Calculated properties

Q: What does the study of adsorption in BEEF-vdW (on RPBE's structures) give for a (001)-oriented surface of monoclinic Al1 Ga1 Ge2 Pt4 (Pm, no. 6) (slab: large)?
A: The BEEF-vdW uncertainty in the adsorption energy of CO is 0.19 eV.

Q: What does the study of adsorption in BEEF-vdW (on RPBE's structures) give for a (110)-oriented surface of alpha-molybdenum disilicide (slab: large)?
A: The BEEF-vdW uncertainty in the adsorption energy of CO is 0.11 eV.

Task: estimate the the study of adsorption in BEEF-vdW (on RPBE's structures) result for the (100) surface of CsRuIr3As4 (Pma2) (slab: large).
Answer: BEEF-vdW uncertainty in the adsorption energy of CO 0.13 eV

Task: estimate the the study of adsorption in BEEF-vdW (on RPBE's structures) result for the (131) surface of Ti6ON5 (C2/m).
Answer: BEEF-vdW uncertainty in the adsorption energy of CO 0.17 eV

Q: What does the study of adsorption in BEEF-vdW (on RPBE's structures) give for a (001)-oriented surface of Cu2Sb-type MnFeAs (slab: large)?
A: The BEEF-vdW uncertainty in the adsorption energy of CO is 0.22 eV.

Task: estimate the the study of adsorption in BEEF-vdW (on RPBE's structures) result for a (001)-oriented surface of tetragonal B2 Ga1 Mo2 (I-4m2, no. 119) (slab: large).
Answer: BEEF-vdW uncertainty in the adsorption energy of CO 0.15 eV

Task: estimate the the study of adsorption in BEEF-vdW (on RPBE's structures) result for a (100)-oriented surface of rock-salt yttrium bismuthide (slab: large).
Answer: BEEF-vdW uncertainty in the adsorption energy of CO 0.16 eV